Calculated properties

Task: estimate the HSE06 result for Ca4PdPtAu2P4 (space group Imm2, No. 44).
Answer: Θ_D (elastic) 295.6 K

Task: estimate the PBEsol result for ZrPdSi2 (space group R-3m, No. 166).
Answer: Θ_D (elastic) 389.7 K

Task: estimate the r²SCAN result for Sr2AlNbO6 (space group I4/m, No. 87) (remark: doubtful).
Answer: Θ_D (elastic) 667.8 K

Task: estimate the PBEsol result for WTiO4 (space group Imm2, No. 44).
Answer: Θ_D (elastic) 334.9 K

Task: estimate the PBEsol result for PbBi2ZrO6 (space group R3).
Answer: Θ_D (elastic) 175.3 K

Task: estimate the PET-OMAD-S (machine-learned potential) result for Pb2GeSi (space group I212121).
Answer: Θ_D (elastic) 163.4 K

Q: What does PBEsol give for LiCuAl2Te4 (space group I-4, No. 82)?
A: The Θ_D (elastic) is 215.8 K.

Task: estimate the PBEsol result for HfTiO4 (space group P2/c, No. 13).
Answer: Θ_D (elastic) 406.2 K

Q: What does PBEsol give for TaNbN2 (space group Pmc2_1, No. 26)?
A: The Θ_D (elastic) is 374.4 K.

Task: estimate the PBEsol result for KAsTe2 (space group R3m).
Answer: Θ_D (elastic) 202.3 K

Task: estimate the PBEsol result for In2BP3 (space group I-4m2).
Answer: Θ_D (elastic) 361.3 K

Q: What does PBEsol give for Sc4InAl2N7 (space group R3m, No. 160)?
A: The Θ_D (elastic) is 785.4 K.

Q: What does GFN1-xTB (tight binding) give for In3P2As (space group Pmn21)?
A: The Θ_D (elastic) is 230.2 K.

Task: estimate the MACE-MPA-0 (machine-learned potential) result for ZnSiPSb (space group Cc, No. 9).
Answer: Θ_D (elastic) 303.1 K

Task: estimate the EAM (force field) result for CoNi7 (space group Cmmm).
Answer: Θ_D (elastic) 456.9 K

Task: estimate the PBEsol result for Rb2AuF (space group R-3m, No. 166).
Answer: Θ_D (elastic) 128.2 K